[HSE06] Si interstitial near the SiO2/Si3N4 interface, interface 2, 6.6 Å deep in a-Si3N4, charge +4 bonded to 4 N, charge -2 bonded to 1 H + 2 N + 1 Si (remark: one site in one model; a metastable level; the glass itself may hold the carrier; its rebonding leaves an atom further out short of a bond; the defect moves or rebonds away from this site; not converged with the cell's size; this method missed its lab check): transition level above valence band of amorphous Si3N4 (+3/+2) = 0.58 eV, transition level below conduction band of amorphous Si3N4 (+3/+2) = 3.86 eV, transition level above valence band of amorphous SiO2 (+3/+2) = 2.92 eV, transition level below conduction band of amorphous SiO2 (+3/+2) = 4.55 eV